First-principles data

Task: estimate the TASK on r²SCAN geometries result for β-Ga2O3:Ta (C2/m) with [Ta] = 1.6×10²¹ cm⁻³ (4.17% of the Ga sites) (periodic array of neutral dopants, site beside 6 O, at the undoped r2SCAN lattice, no spin-orbit coupling) (remark: not checked against measurements; dopant states pin the Fermi level, so the carrier count is an estimate).
Answer: Fermi level above the conduction band edge (undoped host with as many electrons in rigid bands) 1.088 eV and density of states at the Fermi level (undoped host with as many electrons in rigid bands) 2e+21 per eV per cm³

Q: What does LAK on r²SCAN geometries give for P6_3mc ZnO with a substitutional Ga_Zn concentration of 5.9×10²⁰ cm⁻³ (1.39% of Zn sites) (periodic array of neutral dopants, at the undoped r2SCAN lattice, no spin-orbit coupling) (remark: not checked against measurements)?
A: The Fermi level above the conduction band edge (undoped host with as many electrons in rigid bands) is 0.835 eV and the density of states at the Fermi level (undoped host with as many electrons in rigid bands) is 1.4e+21 per eV per cm³.

Task: estimate the TASK on r²SCAN geometries result for Bi-doped SiGe (F-43m, 3.7×10²⁰ cm⁻³, 1.56% of Ge sites substituted) (ordered alloy, periodic array of neutral dopants, at the undoped r2SCAN lattice, no spin-orbit coupling) (remark: not checked against measurements).
Answer: Fermi level above the conduction band edge (undoped host with as many electrons in rigid bands) 0.148 eV and density of states at the Fermi level (undoped host with as many electrons in rigid bands) 3.6e+21 per eV per cm³

Task: estimate the LAK on r²SCAN geometries result for chlorine-doped β-Ga2O3 (C2/m) at a doping level of 6.3×10²⁰ cm⁻³ (1.11% of the oxygen sites) (periodic array of neutral dopants, site beside 3 Ga (1 of them tetrahedral), at the undoped r2SCAN lattice, no spin-orbit coupling) (remark: not checked against measurements).
Answer: Fermi level above the conduction band edge (undoped host with as many electrons in rigid bands) 0.820 eV and density of states at the Fermi level (undoped host with as many electrons in rigid bands) 1.4e+21 per eV per cm³

Task: estimate the HSE06 on r²SCAN geometries result for Br-doped SnO2 (P42/mnm, 2.08% of O sites substituted, 1.1×10²¹ cm⁻³) (periodic array of neutral dopants, at the undoped r2SCAN lattice, site symmetry m, no spin-orbit coupling) (remark: not checked against measurements; another form is close in energy, and other methods may prefer it).
Answer: Fermi level above the conduction band edge (undoped host with as many electrons in jellium) 1.356 eV

Q: What does LAK on r²SCAN geometries give for rhombohedral (R3m) InGaZnO4 in which 4% of the In is replaced by Sn ([Sn] = 4.9×10²⁰ cm⁻³) (crystal with Ga and Zn in separate layers, periodic array of neutral dopants, at the undoped r2SCAN lattice, no spin-orbit coupling) (remark: not checked against measurements)?
A: The Fermi level above the conduction band edge (undoped host with as many electrons in jellium) is 0.763 eV.

Q: What does TASK on r²SCAN geometries give for Sb-doped 3C-SiC (F-43m) with 3.7% of the C sites substituted (1.8×10²¹ cm⁻³) (periodic array of neutral dopants, at the undoped r2SCAN lattice, no spin-orbit coupling) (remark: not checked against measurements)?
A: The Fermi level above the conduction band edge is 0.679 eV.

Q: What does r2SCAN give for InGaZnO4 (R3m) containing 1.4×10²¹ cm⁻³ of Nb_Ga defects (11.1% of Ga sites) (crystal with Ga and Zn in separate layers, periodic array of neutral dopants, at the undoped r2SCAN lattice, site symmetry m, no spin-orbit coupling) (remark: not checked against measurements; another form is close in energy, and other methods may prefer it)?
A: The Fermi level above the conduction band edge (undoped host with as many electrons in jellium) is 1.344 eV.

Q: What does LAK on r²SCAN geometries give for 4H-SiC (space group P6₃mc) in which Sb replaces 6.25% of the Si atoms (3.0×10²¹ cm⁻³) (periodic array of neutral dopants, site beside 4 C (quasi-cubic), at the undoped r2SCAN lattice, site symmetry 3m, no spin-orbit coupling) (remark: not checked against measurements; another form is close in energy, and other methods may prefer it; the Fermi level is uncertain)?
A: The Fermi level above the conduction band edge is 0.527 eV.

Q: What does r2SCAN give for 3C-SiC:Bi (F-43m, 0.926% of Si sites, [Bi] = 4.5×10²⁰ cm⁻³) (periodic array of neutral dopants, at the undoped r2SCAN lattice, no spin-orbit coupling) (remark: not checked against measurements)?
A: The Fermi level above the conduction band edge is 0.301 eV.

Task: estimate the TASK on r²SCAN geometries result for Te-doped InP (F-43m, 6.25% of P sites substituted, 1.2×10²¹ cm⁻³) (periodic array of neutral dopants, at the undoped r2SCAN+rVV10 lattice, no spin-orbit coupling) (remark: not checked against measurements).
Answer: Fermi level above the conduction band edge (undoped host with as many electrons in rigid bands) 0.859 eV and density of states at the Fermi level (undoped host with as many electrons in rigid bands) 6e+21 per eV per cm³

Q: What does LAK on r²SCAN geometries give for heavily zirconium-doped ZnO (P63mc, 6.25% of the zinc replaced, 2.6×10²¹ dopant atoms/cm³) (periodic array of neutral dopants, at the undoped r2SCAN lattice, no spin-orbit coupling) (remark: not checked against measurements)?
A: The Fermi level above the conduction band edge (undoped host with as many electrons in jellium) is 2.400 eV.

Task: estimate the TASK on r²SCAN geometries result for heavily niobium-doped ZnO (P63mc, 6.25% of the zinc replaced, 2.6×10²¹ dopant atoms/cm³) (periodic array of neutral dopants, at the undoped r2SCAN lattice, no spin-orbit coupling) (remark: not checked against measurements).
Answer: Fermi level above the conduction band edge (undoped host with as many electrons in jellium) 1.741 eV

Q: What does HSE06 on r²SCAN geometries give for the Ia-3 phase of In2O3 with hydrogen incorporated at 2.08% of its oxygen sites (9.5×10²⁰ dopants per cm³) (periodic array of neutral dopants, at the undoped r2SCAN lattice, no spin-orbit coupling) (remark: not checked against measurements)?
A: The Fermi level above the conduction band edge is 1.043 eV.

Q: What does LAK on r²SCAN geometries give for InGaZnO4 (R3m) containing 3.1×10²¹ cm⁻³ of Si_Ga defects (25% of Ga sites) (crystal with Ga and Zn in separate layers, periodic array of neutral dopants, at the undoped r2SCAN lattice, no spin-orbit coupling) (remark: not checked against measurements; the Fermi level is uncertain)?
A: The Fermi level above the conduction band edge is 1.852 eV.

Q: What does LAK on r²SCAN geometries give for crystalline silicon (Fd-3m) doped to 1.5×10²¹ cm⁻³ with substitutional tellurium (3.12 atomic percent) (periodic array of neutral dopants, at the undoped r2SCAN lattice, no spin-orbit coupling) (remark: not checked against measurements)?
A: The Fermi level above the conduction band edge (undoped host with as many electrons in rigid bands) is 0.507 eV and the density of states at the Fermi level (undoped host with as many electrons in rigid bands) is 1e+22 per eV per cm³.

Task: estimate the LAK on r²SCAN geometries result for P6_3mc ZnO with a substitutional Ti_Zn concentration of 8.8×10²⁰ cm⁻³ (2.08% of Zn sites) (periodic array of neutral dopants, at the undoped r2SCAN lattice, no spin-orbit coupling) (remark: not checked against measurements; the Fermi level is uncertain).
Answer: Fermi level above the conduction band edge 1.386 eV

Task: estimate the r2SCAN result for diamond-structure Si (Fd-3m) in which Bi replaces 0.781% of the atoms (N_Bi = 3.9×10²⁰ cm⁻³) (periodic array of neutral dopants, at the undoped r2SCAN lattice, no spin-orbit coupling) (remark: not checked against measurements).
Answer: Fermi level above the conduction band edge (undoped host with as many electrons in jellium) 0.163 eV